Simulation summary

SevenNet-0 (machine-learned potential) run on tetragonal Y8Ge5S (space group I-4), Ge-site Sb (site 2 of 2), 1/10 substitution finished: substitution energy = -0.44 eV
DFT (PBEsol) run on rock-salt InSe, In-site Ru, 1/16 substitution (remark: doubtful) finished: substitution energy = 0.73 eV
HSE06 hybrid DFT run on metacinnabar (HgS), S-site P, 1/16 substitution finished: substitution energy = 1.73 eV
DFT (PBEsol) run on RbCaH3 (space group Pm-3m), Y substituting for Ca, 1 in 8 finished: substitution energy = 0.77 eV
r2SCAN meta-GGA run on juangodoyite Na2CuC2O6, Na-site Mg, 1/8 substitution (remark: doubtful: it includes the strain energy of another functional's geometry) finished: substitution energy = -1.03 eV
r²SCAN+SOC run on tetragonal ZrTi2Al5 (space group I4/mmm), Al-site Si (next to 8 Al and 4 Zr), 1/25 substitution finished: substitution energy = 0.19 eV
DFT (PBEsol) run on tetragonal AgCuGa4 (space group P4/mmm), Ag-site Mg, 1/4 substitution finished: substitution energy = 0.37 eV
SOGGA11 run on monoclinic Ba2HfSe4 (space group P21/m), Hf-site Lu, 1/4 substitution (remark: doubtful: it includes the strain energy of another functional's geometry) finished: substitution energy = 1.33 eV
r2SCAN meta-GGA run on MgCd3S3Te (space group Cm), Bi substituting for Te (next to 3 Cd and 1 Mg), 1 in 4 finished: substitution energy = 2.11 eV
HSE06+D3(BJ) run on monoclinic In3SbTe6 (space group P21/m), Sb-site Pb, 1/4 substitution finished: substitution energy = -0.46 eV
SevenNet-l3i5 (machine-learned potential) run on hexagonal Y5Ge3 (space group P63/mcm), Ge-site Sn, 1/12 substitution finished: substitution energy = 0.28 eV
PET-MAD-S 1.6 (machine-learned potential) run on filled skutterudite BaPt4Ge12, Pt-site Zn, 1/8 substitution finished: substitution energy = 1.84 eV
r²SCAN+SOC run on tetragonal Ti12AgZn3 (space group P4/mmm), Zn-site Sn (site 2 of 2), 1/6 substitution (remark: doubtful: it includes the strain energy of another functional's geometry) finished: substitution energy = -0.88 eV
HSE06 hybrid DFT run on trigonal Ba2Mg6Ge3 (space group P31m), Ge-site Si, 1/9 substitution finished: substitution energy = 0.45 eV
r2SCAN meta-GGA run on rock-salt RbBr (space group Fm-3m), S substituting for Br, 1 in 16 finished: substitution energy = 3.43 eV
WC run on trigonal Cd3HgZn2S6 (space group P3m1), S-site N (site 5 of 6), 1/18 substitution (remark: doubtful: it includes the strain energy of another functional's geometry) finished: substitution energy = 3.15 eV
DFT-LDA run on wurtzite-derived Zn2PN3, N-site Sb (next to 1 P), 1/18 substitution (remark: doubtful: it includes the strain energy of another functional's geometry) finished: substitution energy = 6.40 eV
r²SCAN+D3(BJ) run on monoclinic As2SSe2 (space group C2/m), Se-site Sb (3-fold site), 1/12 substitution finished: substitution energy = 1.07 eV
r2SCAN meta-GGA run on tetragonal Mg6GaAl (space group P4/mmm), Al-site Ge, 1/4 substitution finished: substitution energy = -0.41 eV
DFT (PBEsol) run on NaCl-type ScSe, Sc-site Nb, 1/16 substitution (remark: doubtful) finished: substitution energy = 2.64 eV
r2SCAN meta-GGA run on monoclinic RbGaCr2O8 (space group C2/m), Rb-site Ca, 1/4 substitution (remark: doubtful) finished: substitution energy = -1.66 eV
vdW-DF-C09 run on Ba2RuFeO6 (space group Fm-3m), Ir substituting for Fe, 1 in 4 (remark: not the ground state; doubtful: it includes the strain energy of another functional's geometry) finished: substitution energy = 1.95 eV
HSE06 hybrid DFT run on rhombohedral HgZn3Te4 (space group R3m), Te-site Bi (site 4 of 4), 1/16 substitution (remark: doubtful: it includes the strain energy of another functional's geometry) finished: substitution energy = 2.18 eV
MACE-MPA-0+D3(BJ) (machine-learned potential) run on stannite-type Cu2ZnSnSe4, Se-site C, 1/16 substitution finished: substitution energy = 3.38 eV
r2SCAN meta-GGA run on rhombohedral Cd4Zn3Te7 (space group R3m), Cd-site In (site 1 of 4), 1/12 substitution (remark: doubtful) finished: substitution energy = 1.08 eV
SevenNet-l3i5 (machine-learned potential) run on cubic Ni3Bi2Se2 (space group I213), Se-site S, 1/8 substitution finished: substitution energy = -0.64 eV
r2SCAN meta-GGA run on orthorhombic Zr4BN2 (space group Cmcm), N-site F, 1/12 substitution finished: substitution energy = 0.11 eV
r2SCAN meta-GGA run on tetragonal Y2Pd3ZnSi4 (space group P-4m2), Pd-site Cu (5-fold site), 1/12 substitution finished: substitution energy = 0.92 eV
MS1 run on V3Cr2 (space group I4/mmm), W substituting for Cr, 1 in 10 (remark: doubtful: it includes the strain energy of another functional's geometry) finished: substitution energy = 0.01 eV
MACE-MPA-0 (machine-learned potential) run on monoclinic HfTiSe4 (space group P2/m), Ti-site Ta, 1/4 substitution (remark: doubtful: it includes the strain energy of another functional's geometry) finished: substitution energy = 0.92 eV
DFT (PBEsol) run on hexagonal ScRh6P4 (space group P-6), Rh-site Ru (11-fold site), 1/18 substitution finished: substitution energy = 0.20 eV
mBEEF run on tetragonal CuSO4 (space group P-42c), O-site N, 1/16 substitution (remark: doubtful: it includes the strain energy of another functional's geometry) finished: substitution energy = 3.38 eV